Formula	Symmetry	Case	Functional	Remark	Result
BeTe	F-43m	(100) surface plane, asymmetric 19.8 Å slab cleaved across an interlayer gap of 1.42 Å to expose beryllium and tellurium faces, positions optimized in the 1×1 cell, tellurium face, Te atom nearest the vacuum	r2SCAN meta-GGA	the clean faces are a reconstruction, which may need heat to form; may depend on the slab's thickness	outward displacement from the ideal bulk position -0.03 Å; displacement parallel to the surface from the ideal bulk site 0.00 Å; Bader effective charge Q -0.89 e; shortest Te-Be interatomic distance 2.424 Å
LiNbO3	R3c	(10-10) surface plane, LiNbO3-type structure, 13.3 Å slab, relaxed in the 1×1 cell, cut between atomic planes 1.13 Å apart, with O outermost on both sides, on one of the slab's two faces, for the O atom 1.23 Å below the outermost atom	r2SCAN meta-GGA	a lower magnetic state may have been missed; a lower structure may be missing; may depend on the slab's thickness	outward displacement from the ideal bulk position -0.13 Å; displacement parallel to the surface from the ideal bulk site 0.61 Å; Bader effective charge Q -1.10 e; shortest O-Nb interatomic distance 1.776 Å
CSi	P63mc	(10-10) surface plane, 6H polytype, 16.0 Å slab, relaxed in the 1×1 cell, a cut that shares one atomic plane's atoms between the two sides, with Si and C outermost on both sides, for the Si atom 0.76 Å below the outermost atom	r2SCAN meta-GGA	may depend on the slab's thickness	outward displacement from the ideal bulk position 0.02 Å; displacement parallel to the surface from the ideal bulk site 0.07 Å; Bader effective charge Q 2.06 e; shortest Si-C interatomic distance 1.877 Å; atomic magnetic moment 0.27 μB
Al2O3	R-3c	(01-11) surface plane, corundum-type structure, 11.8 Å slab, relaxed in the 1×1 cell, a corrugated cut whose sides interlock by 0.44 Å, with O outermost on both sides, for the O atom 0.89 Å below the outermost atom	r2SCAN meta-GGA	may depend on the slab's thickness	outward displacement from the ideal bulk position 0.17 Å; displacement parallel to the surface from the ideal bulk site 0.20 Å; Bader effective charge Q -1.62 e; shortest O-Al interatomic distance 1.689 Å